Calculated properties

PBE0-D3(BJ)/SMD//B3LYP-D4 gives the aqueous cleavage of the Si-Br bond of Si(SiH3)3-Br (a cluster model of silicon after a halogen's etch) by HO2⁻ (keeping its O-O bond) (1 M etchant, 3 more waters treated explicitly, associative channel) (remark: this method missed its lab check; no saddle was found, so a constrained structure stands in for it; in ωB97M-V/SMD it lies below a neighboring minimum, so is no barrier from that side) a free energy of the Si–O bond-forming transition state TS1 relative to the isolated reactants at 25 °C of 27.7 kJ/mol. rev-vdW-DF2 gives SiBrCl adspecies on the Si termination of C54 TiSi2(111) (remark: some starts fell apart, so it may be short-lived) a q_ads (Bader) of -0.30 e, a work function change upon adsorption at one adsorbate per 1.36 nm² of 0.22 eV and a largest harmonic frequency of the adsorbed species of 479 cm-1. r²SCAN+rVV10 on rescaled r²SCAN geometries predicts that C bound to the Al vacancy in Al3Sc in #221 (remark: not checked against measurements) has a log10 of the vacancy concentration per host atom required to trap 50% of the C at 100 °C of -2.2, a log10 of the vacancy concentration per host atom required to trap 50% of the C at 400 °C of -1.6 and a log10 of the vacancy concentration per host atom required to trap 50% of the C at 800 °C of -1.3. ωB97X-D3(BJ) gives gaseous CuCp(OH2)⁺ (doublet, rearranged, cation of: aqua(cyclopentadienyl)copper) a minimum internuclear distance r_min(Cu–C) of 2.083 Å and a copper–oxygen distance of 1.943 Å. r²SCAN+rVV10//rev-vdW-DF2 predicts that the reaction acac* → CH3C(O)CHC(CH2)O* + H* on Co(0001) (acac: acetylacetonate) (remark: the same calculation in rev-vdW-DF2 missed its lab check) has an activation barrier relative to the adsorbed reactant of 0.93 eV. r²SCAN+rVV10 predicts that fluorinated wz-ZnO(10-10) (11.9 F/nm²) with adsorbed TaCl5 (adsorbed without dissociation, 0.75/nm²) (remark: not checked against measurements; the surface is metastable, as it has a lower form; at best metastable, as a reacted form is lower in r2SCAN+rVV10; a bond of the surface opens) has an electronic adsorption energy ΔE_ads, exothermic negative of -1.67 eV. BEEF-vdW on rescaled rev-vdW-DF2 geometries predicts that Rh(111) with subsurface interstitial H (most stable subsurface site within 2.15 Å of the surface, 1.8 H per nm²) (remark: the same calculation in rev-vdW-DF2 missed its lab check on pure metals) has an absorption energy per H atom with respect to H2 gas (negative when exothermic) of 0.37 eV and an E − E(H on surface) of 0.69 eV. r²SCAN gives an In atom (bonded to 6 O; 2.60 Å from the defect) at interstitial H (charge -1; as a hydroxyl; nearest metals Ga at 2.4 Å, In at 2.6 Å, Ga at 2.6 Å, In at 3.0 Å and Zn at 3.1 Å) in In-Ga-Zn oxide (amorphous, 2:3:1 metal atomic ratio) (remark: such values missed their lab check, which had only other elements; a learned potential made the glass; metals trap two of the electrons, and in HSE06 such forms are almost never as stable as charge +1; the sign means little, as η is near 1) a C_Q (e²qQ/h) of ¹¹⁵In of -109 MHz and an EFG tensor asymmetry of 0.97. ωB97M-V/SMD//B3LYP-D4 gives the first transition state in the aqueous cleavage of the Ga-As bond of Ga(OH)2(H2O)-AsH2 (a cluster model of GaAs) by water (4 further explicit waters, in pure water, hydrolysis; at this point: H transfer) a WBI of the Ga–As bond to the leaving group of 0.77, an intrinsic atomic orbital partial charge on the central gallium atom of 1.14 e and an IAO charge on the leaving As of 0.11 e. r²SCAN predicts that the complex of an interstitial C atom and a substitutional Cl_Cu defect in Cu in #225 (pair at 3.38 Å in a cell of 108 lattice sites, no bridging host atoms, 6 Cu in the first shell of C) has a relaxation volume difference ΔΩ_rel (pair minus sum of isolated defects) of 0.6 Å³, a max. displacement of a matrix atom of 0.17 Å, a net Bader charge of carbon of -0.96 e, a nearest C–Cu separation of 1.90 Å, a net Bader charge of chlorine of -0.60 e and a nearest Cl–Cu separation of 2.39 Å. r²SCAN predicts that an O atom (bonded to 2 In and 1 Zn at 1.99 to 2.08 Å) in amorphous InGaZnO4 (a-InGaZnO4) (quenched sample no. 5, free of defects) (remark: such values missed their lab check; a learned potential made the glass) has an electric quadrupole coupling constant C_Q of the O-17 nucleus of 3.18 MHz and an EFG tensor asymmetry of 0.45. PBE0-D3(BJ)//ωB97X-D3(BJ) predicts that the gas-phase dissociative electron attachment e⁻ + isoprene → CH3CCH2 + C2H3⁻ (parent molecule: 2-methyl-1,3-butadiene) (remark: not checked against measurements) has a 0 K thermochemical threshold energy of 4.17 eV. r²SCAN+rVV10 predicts that a bilayer of MoSSe (Se-Mo-S from the bottom) on MoSSe (S-Mo-Se from the bottom) in AbA CbC stacking (sites lettered from the bottom, anions in capitals) (remark: not checked against measurements) has an E_VBM(Γ) − E_vac (top side) of -6.072 eV, a layer 1 contribution to the VBM (layers counted from the bottom) of 50 %, a layer 2 contribution to the VBM (layers counted from the bottom) of 50 %, a conduction band minimum at K relative to the top vacuum level of -4.586 eV, a contribution of layer 1 from the bottom to the conduction band minimum of 50 % and a contribution of layer 2 from the bottom to the conduction band minimum of 50 %. ωB97X-D3(BJ) predicts that gaseous HfCl3(StBu)⁺ (doublet, cation of: (tert-butanethiolato)trichlorohafnium) has a Hirshfeld charge of the hafnium atom of 0.70 e, a minimum Hirshfeld atomic charge q(Cl) of -0.10 e, a Hirshfeld charge of the most positive chlorine atom of -0.08 e, a Hirshfeld charge on the tert-butanethiolato ligand of 0.57 e, a Hirshfeld spin density on Hf of 0.04 and a minimum Hirshfeld spin population on any Cl atom of 0.00. PBEsol predicts that C11b MoSi2 (r²SCAN geometry) has a ballistic-limit conductance per cross-sectional area, current crossing the (001) plane of 0.139 ×10¹⁵ S/m², a ballistic-limit conductance per cross-sectional area, current crossing the (100) plane of 0.117 ×10¹⁵ S/m², a ballistic-limit conductance per cross-sectional area, current crossing the (110) plane of 0.121 ×10¹⁵ S/m², a ballistic-limit conductance per cross-sectional area, current crossing the (101) plane of 0.139 ×10¹⁵ S/m² and a ballistic-limit conductance per cross-sectional area, current crossing the (111) plane of 0.133 ×10¹⁵ S/m². HISS predicts that a regular C-C bond with added 2 H near the interface of SiO2 on the polar faces of 4H-SiC (model 4) (1.1 Å into the 4H-SiC from interface 1, the Si face, (0001), of 4H-SiC against SiO2) (remark: one site in one model; one charge is only metastable; the defect moves or rebonds away from this site; the same calculation in HSE06 missed its lab check) has a Fermi level above the 4H-SiC VBM at which charge states 0 and -1 have equal formation energy of 4.86 eV and a Fermi level above the 4H-SiC VBM at which charge states 0 and -2 have equal formation energy of 3.97 eV.